Simulation summary

At the dielectric-dependent range-separated hybrid r2SCAN level, N_Se in free-standing monolayer 2H-WSe2 (remark: a charge is only barely stable; such values missed their lab check) shows a (+1/0) CTL above the VBM of 0.09 eV, a (+1/0) CTL below the CBM of 2.48 eV and a charge-state transition energy E(+1/0) on the absolute vacuum scale of -5.67 eV. At the rev-vdW-DF2 level, a 4-monolayer MoSe2 film with an AbA BaB AcA CaC layer arrangement (site order: bottom to top, uppercase = anion) (remark: not checked against measurements) shows a difference in mean electrostatic potential at the atomic sites (layer 2 minus layer 1, counted from the bottom) of 9.2 mV, a difference in mean electrostatic potential at the atomic sites (layer 3 minus layer 2, counted from the bottom) of -52.3 mV and a difference in mean electrostatic potential at the atomic sites (layer 4 minus layer 3, counted from the bottom) of -11.5 mV. According to transition-state theory on ωB97M-V//PBE0-D3(BJ), the gas-phase reaction Sn(NEt2)4 + HF → SnF(NEt2)3 + HNEt2 (remark: not checked against measurements; the reactants first form a complex; the barrier from the reactants' complex may be much higher) has a base-10 logarithm of the per-molecule reaction rate in s⁻¹ at 300 °C and p(co-reactant) = 100 Pa of 6.5 and a base-10 logarithm of the per-molecule reaction rate in s⁻¹ at 400 °C and p(co-reactant) = 100 Pa of 5.8. At the LAK on r2SCAN geometries level, a Ga atom (bonded to 4 O; 2.78 Å from the defect) at interstitial H (charge -1; as H on metal; nearest metals In at 1.9 Å, In at 1.9 Å, Ga at 2.8 Å, Ga at 2.8 Å and Zn at 3.2 Å) in amorphous InGaZnO4 (remark: such values missed their lab check; a learned potential made the glass; usually not the lowest form at this charge; includes a lasting rearrangement of the glass) shows a quadrupole interaction constant C_Q of the ⁷¹Ga nucleus of -11.0 MHz. According to ωB97M-V//ωB97X-D3(BJ), the gas-phase dissociative ionization e⁻ + Sn(acac)2 → Sn(acac)⁺ + acac + 2 e⁻ (acac: acetylacetonato) (remark: not checked against measurements) has a thermochemical threshold at 0 K of 9.23 eV. According to r²SCAN, silicon [No. 227] (under (111)[11-2] shear, all other stress components relaxed) has a strain along the plane normal under 21% shear of 0.1 %, a strain along the plane normal under 24.5% shear of -0.1 %, a strain along the plane normal under 28% shear of -0.3 %, a strain along the plane normal under 31.5% shear of -0.7 %, a strain along the plane normal under 35% shear of -1.0 % and a strain along the plane normal under 38.5% shear of -1.5 %. At the scalar-relativistic LDA level, the aluminum–calcium neutral-atom pair in isolation (pair energy minus the sum of the isolated-atom energies, lowest state found) (remark: not checked against measurements) shows an interaction energy at a separation of 1.6 Å of 7.948 eV, an interaction energy at a separation of 1.8 Å of 4.109 eV, an interaction energy at a separation of 2 Å of 1.755 eV, an interaction energy at a separation of 2.2 Å of 0.372 eV, an interaction energy at a separation of 2.4 Å of -0.349 eV and an interaction energy at a separation of 2.6 Å of -0.634 eV. At the ωB97M-V without VV10//ωB97X-D3(BJ) level, gaseous YCl2Br (name: bromodichloroyttrium) (remark: not checked against measurements) shows a mean static electronic polarizability ⟨α⟩ of 12.9 Å^3.